Simulation summary

Calculations on Pb<sub>2</sub>SnTiO<sub>6</sub> in R3m (-0.8% uniaxial strain along [0001]) with PET-OMat-S (machine-learned potential) yield a strain-induced change in total energy of 0.478 meV atom⁻¹ and a uniaxial tensile stress (negative in compression) of -1.404 GPa.
Calculations on cubic sodium monosulfide (-1.6% biaxial strain in the (001) plane) with RPBE yield a strain-induced change in total energy of 2.308 meV atom⁻¹ and an average in-plane stress (σ<sub>xx</sub> + σ<sub>yy</sub>)/2 (tensile > 0) of -0.929 GPa.
Calculations on GeSiAs<sub>2</sub>O in Cc (-2.4% biaxial strain in the (100) plane) with PET-MAD-S 1.6 (machine-learned potential) yield a strain-induced change in total energy of 4.318 meV atom⁻¹ and an average in-plane stress (σ<sub>xx</sub> + σ<sub>yy</sub>)/2 (tensile > 0) of -1.458 GPa.
Calculations on silicon(IV) oxide (SiO<sub>2</sub>) in Ima2 (+1.5% shear strain between [001] and [100]) with PBE yield a strain-induced change in total energy of 0.278 meV atom⁻¹ and a shear stress of 0.282 GPa.